Computed values

With r2SCAN+rVV10, we obtain for C6Te2F12 (P2_1/c) a B0 of 14 GPa. With RPBE, we obtain for Zr2CN(01-18) (R-3m) a DFT (RPBE) adsorption energy for H* of -0.12 eV, an adsorption energy of OH calculated with the RPBE functional of -1.10 eV and a difference in adsorption energy (H minus OH) calculated with the RPBE functional of 0.98 eV. Calculations on the (40-1) surface of epsilon-Ag2V4O11 (C2/m) with r2SCAN yield a surface energy of 0.40 J/m^2. Calculations on Ba3SO6 (Fm-3m) with HSE06 yield a calculated VBM–CBM gap of 5.45 eV. Calculations on the (10-1) surface of Sc4GaTe3 (P2/c) with r2SCAN yield a surface energy of 0.55 J/m^2. With r2SCAN+rVV10, we obtain for Co2AsTe2 (P6_3/mmc) a cell volume per atom of 18.9 A^3/atom. With PBE0, we obtain for MgIrO4 (Cmmm) a max. atomic moment of 0.41 μ_B, a μ_0M_s of 0.18 T and an energy by which FM order is favored over the best competing order of 161 meV per magnetic atom. With HSE06, we obtain for RbYO2 (R-3m) a calculated Eg (direct) of 5.34 eV. Calculations on MgRh3 (Pm-3m) with r2SCAN yield a cell volume per atom of 14.2 A^3/atom. Calculations on Li4TiS4 (I-42m) with r2SCAN yield a cell volume per atom of 20.6 A^3/atom. With r2SCAN, we obtain for CsYSe2 (R-3m) a mass density of 4.83 g/cm^3, a decomposition energy ΔEd (compound minus competing phases) of -78 meV/atom and a cohesive energy of 4.49 eV/atom. Calculations on NbPdGe(0 0 1) (Pnma) (slab: large) with r2SCAN yield a S adsorption energy (r2SCAN) of -3.218 eV. Calculations on LaPt2Al2(1 0 5) (I4/mmm) with r2SCAN yield a surface energy of 1.40 J/m^2. Measurements on WC (P-6m2) find a shear modulus of 280 GPa and a Young's modulus of 700 GPa (approximate). Calculations on hexagonal WC (P-6m2) with r2SCAN yield a rigidity modulus of 297 GPa and an E of 715 GPa. Calculations on Ta5Ge3 (I4/mcm) with r2SCAN+rVV10 yield an E_form of -0.44 eV/atom. Calculations on KInO2(10-14) (R-3m) with r2SCAN+rVV10 yield an ionization potential (IP) of 4.56 eV. With the study of doping limits (r2SCAN, against HSE06's band edges), we obtain for SrTbF5 (P2_1/c) a depth of the n-type pinning level below the bottom of the conduction band of 1.18 eV. Calculations on Sc3ZnGa2(10-10) (P-3m1) with r2SCAN yield a surface energy of 1.44 J/m^2. Calculations on AgTaP2O6(P2O7) (P2_12_12_1) with r2SCAN yield a STH level depth of 1.89 eV and a self-trapping energy for holes of 1.05 eV. Calculations on TaNbO4 (C2/m) with QSGW yield a calculated VBM–CBM gap of 1.53 eV. With r2SCAN+D4, we obtain for ZrTaTe4 (P-3m1) a mass density of 7.38 g/cm^3, a decomposition energy ΔEd (compound minus competing phases) of 42 meV/atom and a density of states at the Fermi level of 0.57 per eV per atom. With r2SCAN, we obtain for MnCuAl2(1 1 2) (I4/mmm) a surface energy of 1.21 J/m^2. With r2SCAN, we obtain for Ti2Nb2C3(0001) (R-3m) a ΔE_ads(CO) at the r²SCAN level of -2.97 eV. With r2SCAN+rVV10, we obtain for LuPt2Cu3(10-14) (R3m) a surface energy of 2.01 J/m^2.